compound, symmetry, system, functional, remark, result
substrate-free film of 6 cation layers cut parallel to (10-10) from a wurtzite-type ZnO crystal (P63mc), -, "2×1 cell, bare", r2SCAN+rVV10, not checked against measurements, "surface formation energy (mean of both faces) 1.29 J m-2; total energy minus that of bulk wurtzite (B4, P63mc) 225.9 meV per cation; magnitude of the vacuum potential step across the slab 0.01 eV"
wurtzite aluminum nitride, -, "Mo_{Al}, charge +1, 2 unpaired electrons, no free-carrier scattering, 1e20 defects/cm³, averaged over directions", PBEsol (partly with r2SCAN force constants) + T-matrix and Boltzmann transport, the same calculation in r2SCAN missed its lab check on dopants that give free carriers; the defect's scattering is probably a little low; leaves out scattering by the defect's spin or reorientation, "lattice thermal conductivity (T = 300 K, boundary mean free path Λb = 20 nm) 27.6 W m-1 K-1; lattice thermal conductivity (T = 300 K, boundary mean free path Λb = 100 nm) 54.8 W m-1 K-1; lattice thermal conductivity (T = 300 K, boundary mean free path Λb = 1000 nm) 82.5 W m-1 K-1"
Rh(C2H4)2Cp adsorbed on Rh(111) precovered with 5.1 O per nm², -, 1.57 nm² cell, rev-vdW-DF2, this method missed its lab check on clean surfaces, formation energy (against Rh(C2H4)2Cp(g)) -1.34 eV; weakening of adsorption relative to the clean surface (positive if weaker) 0.07 eV
MeOH adsorbed on β-Si3N4(0001) with 6.0 NH2 and 6.0 NH per nm², -, "coverage 0.67 per nm², intact", RPA+rSE@PBEsol//r2SCAN+rVV10, not checked against measurements, ΔE_ads (negative means binding) -0.49 eV
non-crystalline SiO2 with 4.1 surface OH groups per square nanometer, -, "reaction C4H10O3P* + H* → BuPO3H2 at a full inhibitor layer of butylphosphonic acid (bound by BuPO3H2 + OH* → PC4H10O3* + H2O; 3.4 per nm²), 1.45 nm² cell", HSE06-D3(BJ)//r2SCAN+rVV10, r2SCAN+rVV10 missed its lab check on layers' densities and losses; one patch of a glass that a learned potential made; other bonds change too; the slab has a lower form, "reaction energy ΔE, products in the adsorbed state 0.89 eV; energy change of reaction, with the gaseous product released from the surface 3.72 eV; byproduct desorption energy, E_des 2.83 eV"
gaseous Ir(PMe3), -, name: (trimethylphosphine)iridium, CCSD(T)//ωB97X-D3(BJ), not checked against measurements; a ground state's spin is unsure; more diffuse functions might bind the anion more; the ion is at best metastable, adiabatic electron affinity (EA_a) 0.41 eV; VDE (anion) 0.47 eV
phosphosilicate glass with one P to eight Si (modelled as Si32P4O74), -, "reaction Si-O + HBr → Si-Br + H-O of one molecule with one Si-O bond, at one 1.63 Å bond picked for a low transition state, with the attacked Si bonded to 4 O, and the leaving O to 2 Si at an angle of 126° to the bond", r2SCAN+rVV10, "barely checked against measurements; the glass is a bond-switching model; probably about 0.2 eV too low, to judge by coupled cluster on molecules; the attacked bond doesn't fully break", barrier height ΔE‡ relative to the infinitely separated molecule and glass 0.70 eV; Ea (from the molecule's lowest state next to the bond) 1.08 eV
"tetragonal ZrO2:Sr,Mo (P42/nmc, 6.25% Sr and 6.25% Mo relative to all cations)", -, "stress-free, one quasi-random Zr28Sr2Mo2O64 cell", DFT-HSE06, not checked against measurements, theoretical VBM–CBM gap (counting any defect levels) 3.83 eV
gas-phase protolysis Ir(acac)(cod) + HCl → Ir(cod)Cl + Hacac, -, "Hacac: acetylacetone (enol), acac: acetylacetonate, cod: 1,5-cyclooctadiene", transition-state theory with Eckart tunneling on ωB97M-V//ωB97X-D3(BJ), this method missed its lab check on rates, log10(k∞/cm³ molecule⁻¹ s⁻¹) at 100 °C -18.4; log10(k∞/cm³ molecule⁻¹ s⁻¹) at 200 °C -17.3; log10(k∞/cm³ molecule⁻¹ s⁻¹) at 300 °C -16.5; log10(k∞/cm³ molecule⁻¹ s⁻¹) at 400 °C -16.0
reaction MoH(EtCp)2* → Mo(EtCp)2* + H* on Mo(110), -, -, r2SCAN+rVV10//rev-vdW-DF2, the same calculation in rev-vdW-DF2 missed its lab check, forward activation barrier from the adsorbed reactant 0.16 eV
β-gallium oxide, C2/m, "(Va_{O} + H_{i}) complex, on the O site with 4 Ga neighbours at a mean 2.01 Å, net spin 0 μB at charge +3 and 1 μB at charge +2, in a metastable form at charge +2", DFT-HSE06, one charge is never the lowest (negative U); the pair isn't bound at some charges; from an extrapolated curve; such values missed their lab check, "lattice relaxation energy in charge state +2, starting from the relaxed structure of charge state +3 0.91 eV; HR factor, q = +2, starting at the q = +3 geometry 22"
Cu substituting for one Ta atom at a depth of 1.2 Å in Si-terminated TaSi2(10-12), -, -, r2SCAN+rVV10 on rescaled rev-vdW-DF2 geometries, the same calculation in rev-vdW-DF2 missed its lab check on pure metals, Cu-for-Ta substitution energy vs. solid copper and tantalum 1.91 eV; E_segr from a like site at 4.2 Å depth to this site (negative if exothermic) -1.75 eV
"slab model of the tetragonal HfO2 (112) surface (P42/nmc, free-standing, 8 cation layers)", -, "indexed on a 3.6 × 3.6 × 5.2 Å cell, with 1 H2O taken up on each face per 36 Å² cell", one-shot HSE06 on r2SCAN+rVV10 orbitals and geometries, not checked against measurements; it may have no barrier to the lower form; sensitive to the arrangement of H; only metastable; the k-mesh can miss a band edge, "electron affinity (E_vac − bulk EC), higher-E_vac face 2.38 eV; electron affinity E_vac − EC (bulk EC, lower of the two faces' vacuum levels) 2.20 eV"
one N atom replacing one O atom in amorphous In-Zn oxide (In:Zn atomic ratio 2:1), -, "at an O site originally bonded to In at 2.05 Å, In at 2.11 Å, In at 2.13 Å", DFT-HSE06, "a learned potential made the glass; not checked against measurements, and a related check on crystals missed; one site in one model", E(+1/-1) - E_VBM 1.48 eV
Ta (tantalum), Im-3m, "vacancy-mediated Ru diffusion, on Ta's site, paired with a vacancy of Ta", PBEsol on r2SCAN geometries, the same calculation in r2SCAN missed its lab check on differences between solutes, diffusion activation energy at the equilibrium vacancy concentration 4.90 eV; Ea for diffusion at constant cv 1.63 eV
Na interstitial in a-InGaZnO4, -, "charge +1, mean over cells", r2SCAN+rVV10 on r2SCAN geometries, not checked against measurements; a learned potential made the glass, overall barrier to travel 10 Å from the most stable position 2.01 eV
"ZrO2:Mg (Pca2₁, 3.12% cation-site substitution, 1.56% of O sites vacant for charge balance)", -, "(111) film at -2% biaxial strain, one quasi-random Zr31MgO63 cell, uniform polarization reversal with oxygen crossing the cation planes, through Pbcm", DFT (LDA), the same calculation in r2SCAN+rVV10 missed its lab check; real films switch at far lower fields, "intrinsic coercive field from the maximum slope of the switching path, forward 13.5 MV/cm; backward intrinsic coercive field (maximum-slope estimate from the switching path) 13.6 MV/cm"
one Pt atom replacing one Si atom 4.1 Å under the Si-terminated (10-12) face of NbSi2, -, -, RPBE on rescaled rev-vdW-DF2 geometries, the same calculation in rev-vdW-DF2 missed its lab check on pure metals, Pt-for-Si substitution energy vs. solid platinum and silicon 1.07 eV
AlCTa2, P63/mmc, "V_C–H complex, H next to 6 Ta, including the vacancy's formation, H taken from H2 gas, removed C referred to the pure element", r2SCAN+rVV10 on rescaled r2SCAN geometries, not checked against measurements, solution energy E_sol excluding zero-point energy 1.60 eV; solution energy including r2SCAN zero-point energy 1.60 eV
hcp Ru, P63/mmc, "interstitial B, in the lowest form on its migration path", RPBE, the same calculation in PBEsol missed its lab check, relaxation volume ΔV_rel 9.0 Å^3
neutral hydrolysis of the Si-O bond in the silicon oxynitride cluster model Si(NH2)3-OSiH3 in water, -, "3 further explicit waters, in pure water, associative path", LC-ωPBE-D3(BJ)/SMD//B3LYP-D4, "this method missed its lab check; the change with temperature is unreliable; probably overstates the barrier, as another protonated group would leave first", log10 of the Eyring rate constant per bond (s⁻¹) in pure water at 80 °C 0.8; log10 of the Eyring rate constant per bond (s⁻¹) in pure water at 160 °C 2.3
isolated Cl⁰–Mn⁰ atom pair, -, "lowest electronic state found, relative to the separate atoms", scalar-relativistic r2SCAN, not checked against measurements, interatomic potential at 1.8 Å -2.156 eV; interatomic potential at 2 Å -3.742 eV
"bare NiSi (010) substrate (Pnma axes, b < a, c)", -, "surface Si atom (bonded to 4 Ni and Si, and to Al of the adsorbate; 0.1 Å above the adsorbate-free surface's top heavy atom) beside reacted AlH3(NMe3) (split into C3H11AlN (on Ni and Si) and H (on Si)), coverage 0.89 per nm²", r2SCAN+rVV10, "the thin slab distorts; the surface is metastable, as it has a lower form; other products may be lower", shortest Si-Ni bond distance 2.24 angstrom; largest bonded Si–Ni distance 2.45 angstrom; r(Si-Si) 2.57 angstrom; Si–Al bond length to the adsorbate 2.41 angstrom
"Si(100)-(2×1), with one H on each dimer atom", -, "recoil ejection of H from the surface, kick 25° from the outward normal at a random open azimuth to the H atom, which has 1 H-Si bond to the surface and is outermost, 1.18 nm² cell at 0 K, one trajectory after a recoil of 3.866 eV", r2SCAN molecular dynamics, -, "E_kin,⊥ of the H atom at 2.46 fs 2.01 eV; E_kin,⊥ of the H atom at 5.25 fs 0.88 eV; E_kin,⊥ of the H atom at 10.78 fs 0.33 eV; E_kin,⊥ of the H atom at 18.32 fs 0.17 eV; E_kin,⊥ of the H atom at 27.14 fs 0.13 eV"